First-principles data

At the HSE06 level, an O vacancy near the interface of SiO2 on the polar faces of Al0.25Ga0.75N (1.8 Å into the amorphous SiO2 from interface 2, the N face, (000-1), of Al0.25Ga0.75N against SiO2, at a site bonded to 1 Ga + 1 Si) (remark: one site in one model; a metastable level; the defect moves or rebonds away from this site; not converged with the cell's size; this method missed its lab check; includes rebonding) shows a vertical charge transition level above the Al0.25Ga0.75N VBM (charge +1 → 0) of 4.09 eV, an E_relax after vertical transition (+1 → 0) of 2.73 eV, a vertical charge transition level above the Al0.25Ga0.75N VBM (charge 0 → +1) of 0.04 eV, an E_relax after vertical transition (0 → +1) of 1.32 eV and a configuration coordinate displacement ΔQ for the +1/0 transition of 13.5 amu^½ Å.

According to HSE06, a gallium vacancy near the interface of Si3N4 with the two polar faces of Al0.25Ga0.75N (0.7 Å into the Al0.25Ga0.75N from interface 1, the metal face, (0001), of Al0.25Ga0.75N against Si3N4, at a site bonded to 4 N) (remark: one site in one model; a metastable level; includes a wider rearrangement of the stack; this method missed its lab check; includes rebonding) has a vertical charge transition level above the Al0.25Ga0.75N VBM (charge +1 → 0) of 3.78 eV, an E_relax after vertical transition (+1 → 0) of 1.06 eV, a vertical charge transition level above the Al0.25Ga0.75N VBM (charge 0 → +1) of 0.43 eV, an E_relax after vertical transition (0 → +1) of 2.29 eV and a configuration coordinate displacement ΔQ for the +1/0 transition of 12.9 amu^½ Å.

According to HSE06, N substituting for O near the interface of Al2O3 on Al0.25Ga0.75N(0001) (0.7 Å into the amorphous Al2O3 from interface 1, the Ga face, (0001), of Al0.25Ga0.75N against Al2O3, at a site bonded to 2 Al + 1 Ga) (remark: one site in one model; the glass itself may hold the carrier; this method missed its lab check; includes rebonding) has a vertical charge transition level above the Al0.25Ga0.75N VBM (charge +2 → +1) of 2.10 eV, an E_relax after vertical transition (+2 → +1) of 1.51 eV and a configuration coordinate displacement ΔQ for the +2/+1 transition of 3.7 amu^½ Å.